## Sc3NiIr2Sn3 (P-62m)
DFT (r2SCAN) results
Fermi-level density of states: 0.19 per eV per atom

## Ti5TaSn2 (I4/mmm)
DFT (r2SCAN) results
3d-projected electron count per Ti site in the occupied bands: 2.9
normalized first moment of the occupied Ti 3d projected density of states about EF: -1.26 eV
5d-projected electron count per Ta site in the occupied bands: 4.2
normalized first moment of the occupied Ta 5d projected density of states about EF: -1.36 eV
5s-projected electron count per Sn site in the occupied bands: 1.4
normalized first moment of the occupied Sn 5s projected density of states about EF: -8.08 eV

## Ca2VF8 (C2/m)
r2SCAN+U results
V–F nearest-neighbor distance: 1.77 Å
Ca–F nearest-neighbor distance: 2.24 Å

## CeCoAl (C2/m)
DFT (r2SCAN) results
ε′(633 nm): 8.3
imaginary part of the dielectric function at 633 nm: 20

## Cs2PO3F (Pnma)
DFT (r2SCAN) results
energy separation ΔE to the next valence band: 0.00 eV

## CsYAs2S7 (C2)
hybrid DFT (HSE06) results
calculated smallest valence-to-conduction band separation at the same k-point: 2.64 eV
calculated band-gap energy (incl. SOC): 2.64 eV

## Cs3AgPb2Br9 (P-3m1)
r2SCAN+rVV10 results
ε2^inter(3 eV): 1.2
ε2^inter(5 eV): 2.2

## Cs3Al2H9 (P6_3/mmc)
hybrid DFT (HSE06) results
calculated bandgap: 4.34 eV

## K2SiH2F4 (C2/m)
DFT (r2SCAN) results
EFG tensor eigenvalue Vzz for H: 1.22 ×10²¹ V/m²
η of the EFG at H: 0.09
H quadrupolar coupling constant CQ (absolute value): 0.084 MHz
highest NQR transition frequency for H: 0.065 MHz
EFG tensor eigenvalue Vzz for F: 10.1 ×10²¹ V/m²
η of the EFG at F: 0.11

## Hg2TlBr (Cmcm)
r2SCAN+rVV10 results
Fermi-level density of states: 0.099 per eV per atom

## La2VZnN (P4/mmm)
DFT (r2SCAN) results
lightness in the CIE L*a*b* color space: 78
CIELAB a*: 0.00
CIELAB b*: -4
chroma (C*ab): 4

## NbVCoPt (Pmmm)
DFT (r2SCAN) results
lightness in the CIE L*a*b* color space: 81
CIELAB a*: 1
CIELAB b*: 1
chroma (C*ab): 2

## Sc6CrRh5 (Immm)
DFT (r2SCAN) results
Sc–Rh nearest-neighbor distance: 2.77 Å
Sc–Cr nearest-neighbor distance: 2.83 Å

## Zr3Cu4Zn4 (Immm)
DFT (r2SCAN) results
formation energy: -0.20 eV atom⁻¹

## WPd6Ag (P4/mmm)
DFT (r2SCAN) results
first-neighbor distance r(Pd–Pd): 2.70 Å
W–Pd nearest-neighbor distance: 2.70 Å
Pd–Ag nearest-neighbor distance: 2.78 Å

## Ca3InO (P6_3/mmc)
DFT (r2SCAN) results
width of the hyperbolic frequency range: 0.00 eV
mean interband ε″ (800–2500 nm): 12